First-principles data

rev-vdW-DF2 gives CH3I adsorbed on the Al-terminated Al3Ta(110) surface a shortest bond from adsorbate I to surface Al of 3.00 Å, a longest C-H bond length within the adsorbate of 1.10 Å and a C-I bond length within the adsorbate of 2.17 Å.